DFT results

* Co2NiCu3Sn2 (Pm), +0.5% uniaxial strain along [001]: PBEsol+DMFT largest long-lived d-shell local moment in the paramagnetic state 0.617 μB, maximum equal-time d-shell moment 1.491 μB, quasiparticle mass enhancement 1.745